DFT (PBEsol) run on CuZn3Ga (Cmcm), (100) surface, 8.6 Å film finished: work function = 4.62 eV
DFT (PBEsol) run on tetragonal BaMgGa3(100) surface (No. 119), 9.0 Å thin film finished: work function = 3.45 eV
r²SCAN+SOC run on monoclinic TaRh(001) surface (No. 10), 4.5 Å thin film finished: work function = 4.64 eV
MS0 run on orthorhombic Ir5RhAl6(010) surface (No. 65), 19.0 Å thin film finished: work function = 5.15 eV
DFT (PBEsol) run on LuSn2, (001) film, about 8 Å thick finished: work function = 4.00 eV
SG4 run on La6InSn2 (P-62m), (10-10) surface, 22.6 Å film finished: work function = 2.62 eV
DFT (PBEsol) run on tetragonal Ca2MgCu4(101) surface (No. 140), 9.0 Å thin film finished: work function = 3.49 eV
DFT (PBEsol) run on hexagonal CaVGe3(10-10) surface (No. 194), 21.3 Å thin film finished: work function = 4.15 eV
DFT (PBEsol) run on rhombohedral ordered Hf0.5Zr0.25Ti0.25N(11-20) surface (No. 166), 4.7 Å thin film finished: work function = 3.43 eV
DFT-LDA run on tetragonal PdCrO4(110) surface (No. 109), 6.7 Å thin film finished: work function = 6.51 eV
r²SCAN+SOC run on hexagonal Zr4C2SbS(11-20) surface (No. 187), 5.1 Å thin film finished: work function = 3.61 eV
HISS run on hexagonal Ni5Al(10-10) surface (No. 189), 11.2 Å thin film (remark: doubtful) finished: work function = 4.18 eV
HSE12s run on orthorhombic TaSi2C3(010) surface (No. 36), 8.5 Å thin film finished: work function = 4.33 eV
DFT (PBEsol) run on V3PO7, (11-20) film, about 8 Å thick (on the ordered crystal's own axes) finished: work function = 4.22 eV
r²SCAN+SOC run on monoclinic Nb2RhS6 (No. 12), freestanding sheet, 1-layer (remark: doubtful) finished: work function = 6.12 eV
r²SCAN+D3(BJ) run on hexagonal Y3PdZn3Ge2(10-10) surface (No. 189), 17.8 Å thin film finished: work function = 3.02 eV
HSEsol run on monoclinic In4Sn5(010) surface (No. 12), 7.2 Å thin film finished: work function = 4.13 eV
rev-vdW-DF2 run on Hf3Ti2Se8Te2 (Cm), sheet, 1 layer (remark: doubtful) finished: work function = 5.26 eV
DFT-LDA run on tetragonal CaMg4Pd2(001) surface (No. 136), 11.0 Å thin film finished: work function = 3.90 eV
HSE06 hybrid DFT run on tetragonal YHfNi(101) surface (No. 129), 14.6 Å thin film finished: work function = 2.78 eV
r2SCAN meta-GGA run on IrCu, (100) film, about 11 Å thick ({111} on the underlying cubic axes), with Al for the outermost Cu finished: work function = 5.06 eV
HSE06 hybrid DFT run on rhombohedral Y2BiTe(11-20) surface (No. 166), 4.4 Å thin film finished: work function = 3.23 eV
DFT-LDA run on hexagonal Hf4GaAsN2(11-20) surface (No. 187), 8.2 Å thin film finished: work function = 3.40 eV
PBEsol+SOC run on PdNi4, film, in (100) orientation,, roughly 7 Å in thickness, a {211} face of the cubic parent, outermost nickel substituted with cobalt finished: work function = 4.70 eV
r2SCAN meta-GGA run on tetragonal Y2RhSi2(100) surface (No. 127), 13.0 Å thin film finished: work function = 3.42 eV
r2SCAN meta-GGA run on tetragonal Ni6SnSe2(100) surface (No. 107), 7.3 Å thin film finished: work function = 4.63 eV
rVV10 run on trigonal Fe2Te (No. 164), freestanding sheet, 1-layer finished: work function = 4.20 eV
r²SCAN+D3(BJ) run on tetragonal YbOBr (No. 129), freestanding sheet, 2-layer-thick film finished: work function = 7.11 eV
HSE06 hybrid DFT run on tetragonal Sc4TiIr5(101) surface (No. 123), 12.2 Å thin film finished: work function = 3.42 eV
optB88-vdW run on alpha-RuI3 (No. 148), freestanding sheet, 5-layer-thick film finished: work function = 5.48 eV
DFT (PBEsol) run on tetragonal Ti2NiAl(100) surface (No. 139), 4.1 Å thin film finished: work function = 4.16 eV
r2SCAN meta-GGA run on rhombohedral Ir2PdNi(11-20) surface (No. 166), 5.4 Å thin film finished: work function = 5.08 eV